First-principles data

Br2I4NaRb2Rh (space group C2/m) by HISS => calculated electronic band gap 2.60 eV
Heusler AlRu2Ti by MS2 => calculated electronic band gap 0.00 eV
brownmillerite In2O5Sr2 (space group Ima2) by HISS => calculated electronic band gap 3.02 eV
Hf2PSe2 (space group R-3m) by DFT-LDA => calculated electronic band gap 0.00 eV
ordered Mg0.75Cd0.25 (space group Fm-3m) by HSE06 hybrid DFT => calculated electronic band gap 0.00 eV
wolframite nickel tungsten oxide, +3% biaxial strain in the (100) plane by PBEsol+SOC (remark: not the ground state) => calculated electronic band gap 0.50 eV; vs experimental value: unstrained NiWO4 (wolframite, P2/c): band gap 2.97 eV
In4PN3 (space group Cm) by HSE06 hybrid DFT => calculated electronic band gap 0.00 eV
schiavinatoite (BNbO4) by HSE06 hybrid DFT => calculated electronic band gap 4.24 eV
Ni2O7PV (space group Cm) by HISS => calculated electronic band gap 4.63 eV
tellurium disulfide (TeS2) (space group Fdd2) by HISS => calculated electronic band gap 2.04 eV
ordered MgS0.5Te0.5 (space group Pmn21), at 1.5 GPa by MS2 => calculated electronic band gap 2.47 eV
AsGa2In2NPSb (space group Pm) by PBEsol+D3(BJ) => calculated electronic band gap 0.00 eV